Simulation summary

GeSiC2 [P-6m2]
functional: rVV10
theoretical smallest direct gap: 1.634 eV

AlY3N4 [Cmmm]
functional: AM05
theoretical smallest direct gap: 0.308 eV